DFT results

compound, space group, method, result
MnCo3Si6, P-3m1, r2SCAN meta-GGA, density 5.71 g/cm3; E_hull (compound itself excluded from the hull) 43 meV atom⁻¹; cohesive energy per atom 4.91 eV atom⁻¹; DOS(E_F) 0.29 per eV per atom
Fe5Co4Ge, Cmmm, r2SCAN meta-GGA, density 8.44 g/cm3; E_hull (compound itself excluded from the hull) 11 meV atom⁻¹; cohesive energy per atom 4.79 eV atom⁻¹; DOS(E_F) 0.29 per eV per atom
WP4O12, I-4, r2SCAN meta-GGA, density 4.20 g/cm3; E_hull (compound itself excluded from the hull) 86 meV atom⁻¹; cohesive energy per atom 5.36 eV atom⁻¹
CaZn2Sc11S10, P4/nmm, r2SCAN meta-GGA, density 3.69 g/cm3; E_hull (compound itself excluded from the hull) 62 meV atom⁻¹; cohesive energy per atom 5.09 eV atom⁻¹; DOS(E_F) 0.37 per eV per atom